Computed values

Calculations on ordered BiSbSe0.5Te2.5 in Cm, No. 8 (under +3% shear between [100] and [010]) with r2SCAN+D3(BJ) yield an energy relative to the unstrained cell of 2.551 meV/atom and a shear stress of 0.832 GPa. Calculations on ordered Ga0.8Al0.2P in R3m, No. 160 (biaxial ε_∥ = +1.6%, (0001) plane) with DFT-r2SCAN (remark: doubtful) yield an electron effective mass of 0.20 electron masses. With DFT-PBEsol, we obtain for Ta2CrAg in P4/mmm (remark: without LO-TO splitting) a highest zone-center phonon of 261 cm⁻¹. Calculations on C8H5ClN4 in P-1, No. 2 with HSE06+D3(BJ) yield a computed band gap of 3.89 eV. Calculations on Co2Ir in I4/mcm, No. 140 with DFT-r2SCAN yield a magnetic moment of 1.50 μB per atom. Calculations on infinite-layer YNiO2 in P4/mmm with HISS (remark: doubtful) yield a shear modulus (Hill average) of 67.23 GPa, a Young's modulus (Hill average) of 178.9 GPa, an elastic constant C11 of 392.9 GPa, an elastic constant C12 of 176.1 GPa, an elastic constant C13 of 39.96 GPa and an elastic constant C33 of 322.9 GPa. Calculations on Zn2GeO4 in R-3 (-1% uniaxial strain along [0001]) with r2SCAN+D3(BJ) yield an energy relative to the unstrained cell of 0.689 meV/atom and a uniaxial stress, positive in tension of -1.675 GPa. Calculations on Ba5Mg in C2/m, No. 12 with DFT-PBEsol yield a bulk modulus of 10 GPa. With DFT-PBEsol, we obtain for ilmenite-type ZnGeO3 in R-3 (-1.5% biaxial strain in the (11-20) plane) a volume of 9.8 Å³ per atom. With DFT-PBEsol, we obtain for SrCu4Sn in F-43m, No. 216 a lowest optical phonon at the zone centre (negative if imaginary) of 102.2 cm⁻¹. With OFR2, we obtain for PdNb2Se6 in C2/m, No. 12 (biaxial ε_∥ = -0.75%, (100) plane) a density of states within about 0.2 eV of the Fermi level of 0.533 states/eV per atom. Calculations on MnCu2Ga in Fm-3m (started as I4/mmm) with DFT (LDA) yield a density of states within about 0.2 eV of the Fermi level of 0.351 states/eV per atom, a mean Fermi velocity of 7.063 10⁵ m/s, a spin polarisation near the Fermi level of -1.42 %, a largest spin moment on one atom of 3.132 μB and an energy relative to the Fm-3m structure of -0.67 meV/atom. Calculations on Ge2Bi2S2Te3 in R3m (+1.6% biaxial strain in the (0001) plane, other dimensions held) with r2SCAN+rVV10 yield a mean distance to the nearest neighbour of 2.847 Å, a shortest distance from S to its first shell of neighbours of 2.593 Å and a longest distance from S to its first shell of neighbours of 2.740 Å. With AM05, we obtain for Mo3Co4Sn2 in P-3m1, No. 164 (under +3.38% shear between [1-100] and [0001]) a density of states within about 0.2 eV of the Fermi level of 1.237 states/eV per atom, a spin polarisation near the Fermi level of -30.01 % and a largest spin moment on one atom of 1.332 μB. Calculations on Cu2S3 in R-3m with DFT (LDA) yield a volume of 14.2 Å³ per atom. With DFT (LDA), we obtain for Mn4Co3Fe in P4/mmm (remark: without LO-TO splitting) a highest zone-center phonon of 315 cm⁻¹.